Computed values

Within r²SCAN+U, Li$_2$NiFe$_2$O$_5$ (C2/c) is found to have a formation energy of -1.80 eV per atom.
Within DFT (PBEsol), Ca$_2$NiCoN$_2$ (P4$_2$/mnm) (remark: the magnetic order is undecided) is found to have a magnetic moment of 0.06 μB per atom.
α-NaFeO2-type SrHfN$_2$ was studied in r²SCAN+rVV10, where its calculated least direct gap equals 1.19 eV.
calcite-type vanadium(III) borate (R$\bar{3}$c) (start: HSE06) was studied in spin-polarised G0W0 from HSE06 (with r²SCAN+U's spin-orbit coupling added), where its band gap by G0W0 from HSE06 with spin-orbit coupling equals 3.59 eV, its splitting of the conduction edge between the spins by G0W0 from HSE06 with spin-orbit coupling equals 1.24 eV and its margin from the conduction edge up to the lowest empty d level by G0W0 from HSE06 with spin-orbit coupling equals 0.00 eV.
Y$_2$ScSi$_2$ (P4/mbm) was studied in DFT (r2SCAN), where its density equals 4.15 g/cm³, its energy above competing phases equals -2 meV/atom, its cohesive energy equals 5.16 eV/atom and its states at Fermi level equals 0.84 per eV per atom.
Within DFT (r2SCAN), Mn$_4$CoIr$_3$ (P6$_3$/mmc) is found to have a bulk modulus of 181 GPa.
Within DFT (r2SCAN), Co$_3$Ge (Cmcm) is found to have a magnetic moment of 1.05 μB per atom.
SrZnGa$_2$S$_5$ (P1) was studied in DFT (r2SCAN), where its formation energy equals -1.23 eV per atom.
Within r²SCAN+rVV10, MoAgAsS (P$\bar{3}$m1) is found to have a formation energy of -0.39 eV per atom.
Within r²SCAN+rVV10, Ca$_5$MnBi$_2$N$_2$ (P4/mmm) is found to have a density of 5.35 g/cm³ and a cohesive energy of 4.05 eV/atom.
monoclinic neodymium ruthenium oxide (NdRu₂O₅) (C2/c, monoclinic) was studied in DFT (r2SCAN), where its formation energy equals -1.89 eV per atom.
Lu2B4O9 (C2) was studied in DFT (r2SCAN), where its density equals 4.31 g/cm³, its energy above competing phases equals 114 meV/atom and its cohesive energy equals 6.86 eV/atom.